Simulation summary

Formula, Symmetry, System, Functional, Remark, Result
pristine Mo(110), -, "reaction [C5H4N]* + Mo(cht)(CO)3 → [C5H4N]Mo(cht)(CO)2* + CO (Mo(cht)(CO)3 = tricarbonyl(cycloheptatriene)molybdenum) at a full inhibitor layer of pyridine (bound by pyridine → C5H4N* + ½ H2; 4.6 per nm²), 1.54 nm² cell, gas at 10 Pa", transition-state theory on r²SCAN+rVV10, "not checked against measurements; a higher saddle may lie on the way; from a constrained structure, not a true saddle; with estimated vibrations", log10 of the attempt frequency for reaction from the adsorbed state in s⁻¹ at 250 °C 10.3; log10 of the forward rate constant from the adsorbed state (s⁻¹) at 250 °C -29.8
Pd(111) with one Pd atom 4.5 Å below the surface replaced by Ni, -, -, RPBE on rescaled rev-vdW-DF2 geometries, "the same calculation in rev-vdW-DF2 missed its lab check on pure metals; magnetic, but relaxed without spin", "substitutional incorporation energy of Ni from its ferromagnetic elemental solid, with the displaced Pd placed in solid Pd 0.13 eV"
a 2-atom Ni cluster on α-cristobalite SiO2(101) with 4.9 F per nm², -, unreacted with the surface, PBEsol, the same calculation in r2SCAN+rVV10 missed its lab check; rests on an intact structure that is metastable against reacting with the surface; the flat form isn't level, energy of the heaped or upright form less the flat-lying form 0.23 eV
H-terminated 4H-SiC(000-1), -, "reaction SiHCl(g) + H* → SiH2Cl* (insertion in a surface bond) at a surface C atom, 0.98 nm² cell", rev-vdW-DF2//r²SCAN+rVV10, not checked against measurements, "activation energy from the adsorbed state 0.98 eV; ΔE‡ measured from the infinitely separated reactants 0.60 eV; energy barrier of the reverse step 2.93 eV; overall activation energy, largest rise from any state to a later one 0.98 eV"
electron-induced loss of a singly charged fluorine cation from gas-phase CF3CN leaving neutral CF2CN and 2 free electrons, -, parent molecule: trifluoroacetonitrile, B2GP-PLYP-D3(BJ)//ωB97X-D3(BJ), this method's mean absolute error is over its lab check's limit, thermochemical onset at 0 K 22.33 eV
a free-standing (001) film of 6 cation layers cut from θ (C2/m) Al2O3, -, "indexed on a 11.8 × 2.9 × 5.6 Å cell, 2×1 cell, with 1 × (O replaced by 2 F) on each face per 34 Å² cell", one-shot HSE06 on r²SCAN+rVV10 orbitals and geometries, not checked against measurements; the k-mesh can miss a band edge, "ionisation energy (mean of both faces) 8.16 eV; depth of the conduction band minimum below the vacuum level, averaged over both faces 3.17 eV; calculated bandgap energy (counting any surface states) 4.99 eV"
AlPtHf, "P-62c, no. 190", r2SCAN structure, PBEsol + Boltzmann transport with a constant mean free path, not checked against measurements, "transverse orbital magnetoresistance Δρ/ρ at Bλ = 100 T nm (averaged over three axes) 2.0 %; transverse orbital magnetoresistance Δρ/ρ at Bλ = 1000 T nm (averaged over three axes) 62 %; longitudinal orbital magnetoresistance Δρ/ρ at Bℓ = 100 T nm, averaged over three axes 0.88 %; longitudinal orbital magnetoresistance Δρ/ρ at Bℓ = 1000 T nm, averaged over three axes 17 %"
InGaZnO4 (amorphous), -, "O atom (bonded to 1 In, 1 Ga and 1 Zn; 2.70 Å from the defect) at interstitial H (charge -1; as H on metal; nearest metals Zn at 1.6 Å, In at 1.9 Å, Zn at 2.6 Å, Ga at 3.0 Å and In at 3.3 Å)", r2SCAN, such values missed their lab check; a learned potential made the glass; usually not the lowest form at this charge, ¹⁷O quadrupole coupling C_Q (eQV_zz/h) 4.03 MHz; asymmetry parameter of the nuclear quadrupole interaction 0.30
layered hexagonal (held flat) AlN with Mg on 8.33% of the cation sites and Hf on 8.33% of the cation sites, -, "stress-free, one quasi-random Al40Mg4Hf4N48 cell", r2SCAN, not checked against measurements, energy relative to the wurtzite-type (B4) structure 155.3 meV per formula unit
transition structure for formation of TaHF4 and SiHCl2F via gas-phase ligand exchange of TaF5 with SiH2Cl2, -, singlet path, ωB97X-D3(BJ), -, imaginary frequency magnitude 92 cm^-1; additional inter-reactant Ta–Si bond distance 3.02 Å; Mayer bond order of the additional Ta–Si bond between the two reactants 0.16; Hirshfeld charge of the first reactant fragment 0.03 e
amorphous In-Ga-Zn oxide (In:Ga:Zn = 2:1:2), -, "Ga atom (bonded to 4 O at 1.79 to 1.87 Å) (the higher in coupling of 2 such), defect-free, quenched sample 4", r²SCAN with semicore states, such values missed their lab check; a learned potential made the glass, ⁷¹Ga quadrupole coupling constant (C_Q) -14.4 MHz
C2H5* + O* → CH3CH* + OH* on Cu(111), -, -, harmonic transition-state theory on RPBE//rev-vdW-DF2, -, "log10 k_fwd (s⁻¹ per site, unit coverages) at 200 °C 2.2; log10 k_fwd (s⁻¹ per site, unit coverages) at 300 °C 4.0; log10 k_fwd (s⁻¹ per site, unit coverages) at 400 °C 5.4; log10 of the reverse rate constant in s⁻¹ at 300 °C, per site at unit coverages 5.1"
"aqueous conversion of [Co(NH3)4(H2O)2]²⁺ (octahedral, quartet) to [Co(NH3)4(H2O)2]²⁺ (octahedral, doublet)", -, -, r²SCAN-D4/SMD//B3LYP-D4 with no outer waters, not checked against measurements, change in standard Gibbs free energy at 25 °C 10.8 kJ/mol
gaseous Re(NMe2), -, name: (dimethylamido)rhenium, r²SCAN-D4//ωB97X-D3(BJ), not checked against measurements; a ground state's spin is unsure, adiabatic ionization energy 6.43 eV
transfer of one hydrogen atom from adsorbed CH3CH2CH to the Mo/N-terminated β-Mo2N(001) surface to leave adsorbed CH3CH2C, -, -, harmonic transition-state theory on optB88-vdW//rev-vdW-DF2, the same calculation in rev-vdW-DF2 missed its lab check on barriers, "log₁₀ of the forward rate constant k_f (s⁻¹) at 200 °C 13.0; log₁₀ of the forward rate constant k_f (s⁻¹) at 300 °C 13.0; log₁₀ of the forward rate constant k_f (s⁻¹) at 400 °C 13.0; log10 of the reverse rate constant in s⁻¹ at 300 °C, per site at unit coverages 7.3"
In-Ga-O in the amorphous phase (In:Ga at. ratio 1:1), -, "Ga atom (bonded to 5 O; 3.96 Å from the defect) at interstitial H (charge -1; as H on metal; nearest metals Ga at 1.7 Å, In at 2.0 Å, In at 2.7 Å, Ga at 3.0 Å and In at 3.6 Å)", HSE06 on r²SCAN geometries, such values missed their lab check; a learned potential made the glass; usually not the lowest form at this charge, ⁷¹Ga quadrupole coupling constant (C_Q) 20.0 MHz
"unpassivated, adsorbate-free Si(001) surface, 2×1", -, "reaction AsH3(g) → AsH2* + H* (dissociative adsorption) at the two atoms of one dimer (bare Ge and bare Ge), 2.36 nm² cell", RPBE//r²SCAN+rVV10, not checked against measurements, "energy of reaction, from isolated reactants to product -1.10 eV"
monoclinic (P21/c) Hf0.5Zr0.5O2 with Yb on 18.8% of the cation sites and compensating vacancies on 4.69% of the O sites, -, "stress-free, one quasi-random Hf13Zr13Yb6O61 cell", r²SCAN+rVV10, not checked against measurements; the monoclinic phase is strongly distorted, Hill-averaged bulk modulus 185 GPa; G_H 82 GPa
"(0001) surface of AlN, three quarters of its topmost aluminum atoms capped by NH2 and the remainder by NH3, following adsorption of 1.0 HF per square nanometer", -, "reaction HF(g) → HF(surface, split or whole), 1.00 nm² cell", rev-vdW-DF2//r²SCAN+rVV10, not checked against measurements; the polar slab has an unscreened field, mean energy of reaction for building up this coverage from zero -1.79 eV
Si(001)-(2×1):H with non-rebonded SB steps, -, "reaction SiH4(g) + H* → SiH3* + H2(g) (exchange with a surface group; the molecule's Si atom gives one of its own H atoms to the leaving group, and takes the surface's) at a surface Si atom at a step's edge, 4.73 nm² cell", r²SCAN+rVV10, -, "transition-state interatomic distance of the Si–Si bond made in the reaction 3.74 Å; d(Si–H) at the TS (bond formed) 2.79 Å; transition-state interatomic distance of the H–H bond made in the reaction 1.14 Å; TS bond length r(Si–H), shortest of 3 bonds broken in the reaction 1.50 Å; TS bond length r(Si–H), longest of 3 bonds broken in the reaction 1.64 Å; lower bound on the imaginary mode frequency at the first-order saddle point 1059 cm^-1"
gas-phase ligand exchange Pt(MeCp)(CH3)3 + Al(CH3)2Cl → Pt(MeCp)(CH3)2Cl + Al(CH3)3, -, -, PW6B95-D3(BJ)//ωB97X-D3(BJ), not checked against measurements, H(products) − H(reactants) at 298 K 96.5 kJ/mol
"OH-covered monoclinic HfO2(-111) (2.3 terminal OH nm⁻², 2.3 bridging OH nm⁻²)", -, "band of the bend of CH bonded to two C (mixed with the C-C stretch of CH bonded to two C; the 5th highest in wavenumber of 9 such; one mode per cell) at the reacting site after the step OH* + aniline → NHPh* + H2O, 1.3 nm² cell", rev-vdW-DF2, not checked against measurements; the product may have lower forms, infrared intensity per cell for polarization perpendicular to the surface 0.0 km/mol
a-InGaZnO (In:Ga:Zn = 4:1:1), -, "In atom (bonded to 4 O; 2.87 Å from the defect) at an O vacancy holding one H (charge -1; as H on metal; the missing O was bonded to 3 In and 1 Ga; nearest metals In at 2.2 Å, In at 2.2 Å, Ga at 2.6 Å, In at 2.9 Å and In at 3.0 Å)", LAK on r²SCAN geometries, "such values missed their lab check, which had only other elements; a learned potential made the glass; metals trap two of the electrons, and in HSE06 such forms are almost never as stable as charge +1; includes a lasting rearrangement of the glass", QCC C_Q for In-115 138 MHz
m-zirconia, -, "Rh incorporated on the Zr sublattice, net spin 1 μB at charge -4 and 0 μB at charge -5, in a metastable form at charge -4", HSE06 + one-dimensional multiphonon theory, "one charge is never the lowest (negative U); it has rearranged away from the named sites; one vibration describes it poorly; the repulsion is overstated; such values missed their lab check badly, and real capture can be far faster", "direct NMP electron capture cross section, 300 K, charge state -4 4.6e-24 cm²; direct NMP electron capture cross section, 450 K, charge state -4 1.2e-22 cm²; direct multiphonon rate coefficient for electron capture at T = 300 K into the defect with initial charge q = -4 3.1e-17 cm³/s; activation energy of the electron capture cross-section near 300 K, charge state -4 0.23 eV"
pristine Ru(0001), -, "inhibitor layer of pivalic acid (bound by tBuCOOH → C5H9O2* + ½ H2), 1.57 nm² cell", optB88-vdW//r²SCAN+rVV10, r2SCAN+rVV10 missed its lab check on layers' densities and losses, "saturation coverage, until sites run out or further molecules gain over 1.3 eV less than the first 3.8 molecules per nm²"
interstitial H in amorphous In-Ga oxide (In:Ga = 3:1), -, mean over O sites bonded to 2 In + 2 Ga, r2SCAN, a learned potential made the glass; not checked against measurements, relative site energy versus the average O site (q = +1) 0.25 eV
iridium (Ir), "Fm-3m, no. 225", Pt_Ir at the (111) CTB, r2SCAN, not checked against measurements, "ΔE_seg (site adjacent to the fault plane, nearest position, negative = segregation favored) -0.036 eV"
monoclinic gallium oxide, -, "C at an interstitial site, net spin 1 μB at charge +1 and 0 μB at charge 0, in a metastable form at charge +1", HISS, "one charge is never the lowest (negative U); the host also self-traps holes; such barriers missed their lab check, and real ones can be far lower", classical barrier for hole capture at charge state 0 (configuration-coordinate diagram) 1.02 eV; hole capture barrier from Marcus theory (initial charge state 0) 0.72 eV
Si(NH2)2(NHSiH3)2 + H2O reaction yielding SiH3(NH2) + Si(OH)(NH2)2(NHSiH3) in water, -, "undissociated molecules at 1 mol/L in pure water, no explicit solvent", r²SCAN-D4/SMD//B3LYP-D4, checked against only a few measurements, G(products) − G(reactants) at 25 °C -41.5 kJ/mol
gas-phase dissociation InF3(NCMe)⁺ → InF2(NCMe)⁺ + F, -, NCMe: acetonitrile, ωB97M-V//ωB97X-D3(BJ), not checked against measurements, E_diss at 0 K 0.58 eV
H interstitial in amorphous Ga-Zn-O (Ga:Zn = 1:1), -, "Fermi level at the conduction band minimum, against ½H2", HSE06 (relaxed in HSE06), a learned potential made the glass; not checked against measurements, "root-mean-square deviation of the formation energy from its site average, charge +1 0.21 eV; std. dev. of ΔE_f among defect sites (charge state -1, only hydride sites kept at -1) 0.34 eV"
electron-induced loss of a singly charged hydrogen cation from gas-phase IrHF2 leaving neutral IrF2 and 2 free electrons, -, -, PBE0-D3(BJ)//ωB97X-D3(BJ), not checked against measurements, thermochemical onset at 0 K 16.36 eV